[RPA+ on r2SCAN's orbitals] α-quartz silica, carbon–vacancy pair moving on the oxygen sublattice, q=-2 (remark: The r2SCAN search in the smaller supercell gave a path whose top lies 0.4 eV above this path's highest saddle in that same cell; In r2SCAN a form with the empty site further from the guest, or the host further rearranged, lies up to 0.8 eV below the lowest compact form; The r2SCAN search in 72 sites also met a path whose top is at only about 4.2 eV; The lowest form's or the saddle's largest moves, in the smaller cell and then in HSE06, add up to over 0.8 Å, so HSE06's value is less sure; this method missed its lab check): barrier height for migration in the [0 0 1] direction = 4.38 eV
[DFT-HSE06] 3C-silicon carbide, Cl_i diffusion, q=-1 (remark: At the lowest form or the saddle a carrier is only weakly bound, and spreads over much of the supercell): energy barrier for three-dimensional migration = 1.45 eV